DFT results

Compound  Symmetry  Case  Theory  N(E_F) [states/(eV atom)]
nickel monoaluminide  Pm3̄m, No. 221  randomly placed Nb atoms on Al sites, 11.8 per 100 lattice sites, i.e. 24% of the Al sublattice, ferromagnetic initialization  DFT (PBEsol)  0.60